{"compound": "(101) surface of α-cristobalite SiO2 with 4.9 Q³ silanols per nm²", "system": "reaction O-H* + AlHMe2 → O-AlMe2* + H2 (first ligand exchange), slab area 1.63 nm² per cell", "method": "rev-vdW-DF2//r²SCAN+rVV10", "remark": "r2SCAN+rVV10 missed its lab check on barriers", "activation barrier (from the adsorbed state) [eV]": 0.59, "transition-state energy (relative to the separated reactants) [eV]": -0.60, "reverse barrier (from the adsorbed products) [eV]": 1.48}
{"compound": "otherwise H-covered Si(001)-2×1 with rebonded SB steps", "system": "reaction NH3(g) → NH2* + H* (dissociative adsorption) at two neighbouring rebonded atoms at a step's foot (bare Si and bare Si), 4.73 nm² cell", "method": "rev-vdW-DF2//r²SCAN+rVV10", "remark": "r2SCAN+rVV10 missed its lab check on barriers", "activation barrier (from the adsorbed state) [eV]": 0.36, "transition-state energy (relative to the separated reactants) [eV]": -1.05, "reverse barrier [eV]": 1.44}